DFT results

r2SCAN+rVV10 predicts that an isolated Co adatom on Al(111) with 25% Ru in the top layer (remark: not checked against measurements; a lower site may have been missed; the adatom is metastable, as it's lower once it enters or rearranges the surface; functionals disagree on its spin; the added element's arrangement is assumed) has an exchange diffusion barrier with a surface atom of 0.084 eV.